At the PBEsol level, the (010) surface of potassium hydrosulfide (KHS) (P2_1/m) (9.7 Å thick layer) shows an electron affinity of 1.79 eV.
At the PBEsol level, the (010) surface of indium gallium phosphide InGa2P3 (Imm2) (5.9 Å thick layer) shows an electron affinity of 5.20 eV.
According to PBEsol, InGaAsSb (11-20) (P3m1) (8.7 Å thick layer) has an electron affinity of 3.81 eV.
According to HSE06, a (0001)-cut slab of barium gallium nitride Ba3GaN3 (~8 Å thick, indexed on the ordered crystal's axes, outermost Ga replaced by Sc) has an electron affinity of 1.75 eV.
At the HSE06 level, a nanosheet of AsP shows an electron affinity of 3.67 eV.
According to HSE06, ordered Ga0.4Al0.6As (11-20) (Cm) (8.0 Å thick layer) has an electron affinity of 3.88 eV.
At the PW91 level, chalcopyrite silver aluminum sulfide (110) (6.0 Å thick layer) shows an electron affinity of 4.33 eV.
According to HSE06@PBE, the (11-20) surface of potassium zinc phosphide K4ZnP2 (R-3m) (5.7 Å thick layer) has an electron affinity of 1.43 eV.
According to PBE, ZnLa2P2Te (11-20) (P-6m2) (4.6 Å thick layer) has an electron affinity of 3.57 eV.
At the LDA level, a nanosheet of ordered As2S1.5Se1.5 (Cm) (1-layer) shows an electron affinity of 4.47 eV.
At the HSE06 level, rutile titanium dioxide (110) (P4_2/mnm) (13.0 Å thick layer) shows an electron affinity of 4.79 eV. Experimentally, TiO2 (rutile, P42/mnm) has an electron affinity of 3.9 eV (approximate).
At the PBEsol level, SnGe2Se3 (010) (Cm) (4.0 Å thick layer) shows an electron affinity of 3.88 eV.
According to LDA, a nanosheet of lead(II) oxide (PbO) (Pmn2_1) (1-layer) has an electron affinity of 2.76 eV.
At the PBE level, a (100)-cut slab of silica (SiO2) (ca. 8 Å thick, outermost oxygen exchanged for sulfur) (remark: doubtful) shows an electron affinity of 3.67 eV.
According to LDA, a nanosheet of Bi2Sb2STeSe4 (Pm) (2-layer) (remark: doubtful) has an electron affinity of 5.38 eV.
At the HSE06@PBE level, cubic boron phosphide (110) (11.3 Å thick layer) shows an electron affinity of 4.92 eV.
According to revTPSS, a (001)-cut slab of scandium lutetium oxide ScLuO3 (~12 Å thick, indexed on the ordered crystal's axes, outermost O replaced by Se) has an electron affinity of 4.42 eV.
At the r²SCAN level, the (100) surface of vanadium niobium oxide VNbO4 (I-4m2) (3.9 Å thick layer) shows an electron affinity of 4.67 eV.
According to PBE, wurtzite Si0.5Ge0.5 (10-10) (H-passivated thin film, t = 6.8 Å) has an electron affinity of 3.49 eV.
At the PBE+D3(BJ) level, a sheet of W2MoS3Se3 (Cm) (1 layer) (remark: doubtful) shows an electron affinity of 3.57 eV.
According to r²SCAN, substitutional Te on the I site in a sheet of NbS2I2 (25% Te substitution) has an electron affinity of 5.31 eV.
At the vdW-DF-cx level, zinc-blende gallium nitride (110) (8.0 Å thick layer) shows an electron affinity of 4.47 eV. Measurements on GaN (P63mc) find an electron affinity of 4.1 eV (n-type).
According to optB86b-vdW, a sheet of 1T-HfS2 (P-3m1) (3 layers) has an electron affinity of 5.38 eV.
According to PBEsol, the (110) surface of TiSnS4 (Imma) (10.0 Å film) has an electron affinity of 5.37 eV.